Computed values

We ran r2SCAN on r2SCAN+rVV10 geometries on intact adsorbed N2H4 on α-cristobalite SiO₂ (101) with a trimethylsiloxy grafting density of 2.4 nm⁻² and a surface OH density of 2.4 nm⁻² (adsorbed at an areal density of 0.61/nm²) (remark: one of several forms of this termination) and found that its change in the vacuum energy level from the adsorbate-free to the adsorbate-covered surface is -0.03 eV.